First-principles data

Task: estimate the HSE06 result for a (100)-oriented surface of BaMg₂AuZn (space group I4mm) (9.0 Å thick film).
Answer: calculated band gap 0.00 eV

Task: estimate the LDA result for the (101) surface of rutile MoO2 (space group P42/mnm) (5.2 Å film).
Answer: calculated band gap 0.00 eV

Q: What does GGA-PBEsol give for Ti₄P₅ (space group I4/m)?
A: The calculated band gap is 0.00 eV.

Q: What does LDA give for a (110)-oriented surface of MgTaIr₂ (space group P4/mmm) (6.3 Å thick film)?
A: The calculated band gap is 0.00 eV.